| crystal | symmetry | system | method | remark | surface energy [J/m²] |
|---|---|---|---|---|---|
| Pb₂SSe | #166 | (11-20) surface plane, slab thickness = 6.5 Å | PET-OMat-S (machine-learned potential) | - | 0.52 |
| half-Heusler NbRuSb | F-43m | (110) surface, 8.7 Å film | revPBE | doubtful: it includes the strain energy of another functional's geometry | 1.70 |